| compound | symmetry | system | method | ΔHf [eV atom⁻¹] |
|---|---|---|---|---|
| CdTe0.629Se0.371 | F-43m, No. 216 | substitutionally disordered alloy | r2SCAN+rVV10 | -0.58 |